DFT results

compound  space group  method  calculated E$_g$ [eV]
Ni$_4$In$_7$Sb  R3m, no. 160  SCAN  0.00